Simulation summary

Formula	Symmetry	System	experiment	Method	Remark	Result
Ta	Im-3m	(110) surface, 7.0 Å film	Ta (Im-3m): mean surface energy 2.5 J/m² (at the melting point)	PW91	doubtful: it includes the strain energy of another functional's geometry	surface energy γ 2.32 J/m^2
B3 AlP	-	(110) facet, 5.8 Å thick film	-	WC	-	CBM depth below vacuum 5.20 eV
hexagonal ordered Si0.5Sn0.5	P6_3mc	(10-10) facet, d_slab = 11.1 Å, hydrogen termination	-	HSE06@PBE	-	computed electronic band gap 1.40 eV
rhombohedral Bi1 Ge1 Sb1 Te4	R3m	nanosheet, 1-layer	-	HSE06@PBE	doubtful	valence band maximum below the vacuum level 5.21 eV
Fe	-	thin film exposing the (001) face, ~7 Å thick, outermost Fe replaced by Co	-	WC	-	net magnetization 2.24 μ_B/atom
trigonal As2 Ca1 Cd2	P-3m1	(11-20) facet, 4.5 Å thick film	-	PBE	-	computed electronic band gap 1.05 eV
trigonal Mn1 N2 Na2	P-3m1	(11-20) facet, 7.4 Å thick film	-	PBEsol	-	mean nearest-neighbour distance 2.010 Å; distance between the top and bottom atomic planes of the slab 7.623 Å; shortest interatomic distance 1.675 Å
rhombohedral BiAlO3	R3c	zinc-on-aluminum substitution, sublattice concentration 1/8	-	PBEsol	-	unit-cell parameter a 5.402 Å; unit-cell edge length c 13.31 Å; mean dopant–neighbour distance over the 6 closest atoms 2.070 Å; change in cell volume per atom 1.953 %
rhombohedral ordered Sc0.5Al0.5N	R-3m	(10-10) facet, 4.4 Å thick film	-	PBEsol	-	CBM depth below vacuum 3.36 eV
rhombohedral Bi1 Na2 O6 Sb1	R3	-	-	MACE-MPA-0+D3(BJ) (machine-learned potential)	-	formation energy from the elements -1.64 eV atom⁻¹
scheelite ZrGeO4	-	(001) facet, 5.3 Å thick film	-	PBEsol	-	surface energy γ 1.05 J/m^2
trigonal In1 Pd1 Sn1	P3m1	(11-20) facet, 8.6 Å thick film	-	r2SCAN	-	workfunction 4.19 eV